First-principles data

Calculations on the strontium yttrium gold telluride SrYAuTe3 (space group #11) with HSE06 + SOC yield a undoped Seebeck coefficient (third, 900 K) of -5 μV/K.
Calculations on ordered ZrSe0.5S1.5 (space group #31) with HSE06 + SOC yield a undoped Seebeck coefficient (900 K) of 6 μV/K.
Calculations on LiB6C (space group #38) with HSE06 + SOC yield a undoped Seebeck coefficient (900 K) of -342 μV/K.
With r²SCAN + SOC, we obtain for BiSb3Te6 (space group Cm) (remark: The undoped crystal's own electrons and holes change the coefficient by 10 μV/K or more up to 10¹⁸ per cm³ at 300 K, up to 10¹⁹ at 600 K and up to 10²⁰ at 900 K, and the second set's often at heavier doping and lower temperature too. Those values hang on the gap, and on giving electrons and holes the same relaxation time. r2SCAN usually makes a gap too narrow. HSE06 gives these bands a gap of 0.12 eV) a undoped Seebeck coefficient (second, 900 K) of 13 μV/K.
Calculations on the tin iodide SnI2 (space group #12) with HSE06 + SOC yield a undoped Seebeck coefficient (900 K) of -417 μV/K.
Calculations on Sr3AlSb3 (space group Cmce) with r²SCAN + SOC (remark: The undoped crystal's own electrons and holes change the coefficient by 10 μV/K or more up to 10¹⁹ per cm³ at 900 K, and the second set's often at heavier doping and lower temperature too. Those values hang on the gap, and on giving electrons and holes the same relaxation time. r2SCAN usually makes a gap too narrow. HSE06 gives these bands a gap of 0.83 eV) yield a undoped Seebeck coefficient (300 K) of -118 μV/K.
With HSE06 + SOC, we obtain for the bismuth scandium sulfide BiScS3 (space group #161) a undoped Seebeck coefficient (900 K) of 107 μV/K.
With r²SCAN + SOC, we obtain for HfGeTe4 (space group #36) (remark: The undoped crystal's own electrons and holes change the coefficient by 10 μV/K or more up to 10¹⁸ per cm³ at 600 K and up to 10¹⁹ at 900 K, and the second set's often at heavier doping and lower temperature too. Those values hang on the gap, and on giving electrons and holes the same relaxation time. r2SCAN usually makes a gap too narrow. HSE06 gives these bands a gap of 0.64 eV) a undoped Seebeck coefficient (300 K) of 10 μV/K and a undoped Seebeck coefficient (900 K) of -5 μV/K.